{"formula": "a-InGaZnO4", "case": "O atom (neighbours Ga at 1.82 Å (which has 4 O), Zn at 1.97 Å (3 O), In at 2.09 Å (5 O); 2.41 Å from the defect) at an O vacancy (charge 0; the missing O was bonded to 1 In, 1 Ga and 1 Zn; nearest metals Zn at 1.7 Å, Ga at 1.7 Å, In at 2.5 Å, Ga at 2.6 Å and In at 2.9 Å)", "xc": "DFT-r2SCAN", "remark": "not checked against measurements; a learned potential made the glass; includes a lasting rearrangement of the glass; with the core hole its sign may differ", "initial-state O 1s core-level shift (CLS) from the mean O binding energy in the defect-free film [eV]": 0.13, "O 1s binding energy shift in the initial-state approximation, relative to the same atom without the defect [eV]": -0.62}